Calculated properties

The (100) surface of WNa₂S₄ in #227 was studied in r2SCAN, where its E_surf equals 0.2 J/m2. The (02-21) surface of AlGa₄Cu₃V₁₂N₄ in #146 was studied in r2SCAN, where its E_surf equals 2.5 J/m2. The (10-14) surface of MnFe6In3GaTiO18 in P3 was studied in r2SCAN+U, where its E_surf equals 1.4 J/m2. Within r2SCAN, the (210) surface of cubic sodium tungsten bronze (WNaO₃) is found to have an E_surf of 1.4 J/m2. The (0001) surface of Ir₄Mn₃Ge in #187 was studied in r2SCAN, where its E_surf equals 2.0 J/m2. Within r2SCAN, the (111) surface of ScAg₈K₅F₃₂ in #89 (remark: may be polar) is found to have an E_surf of 0.3 J/m2. Within r2SCAN, the (102) surface of IrMn₂ in #139 is found to have an E_surf of 2.3 J/m2. The (110) surface of Sn₅In₃Li₃ in #215 was studied in r2SCAN+rVV10, where its E_surf equals 0.7 J/m2.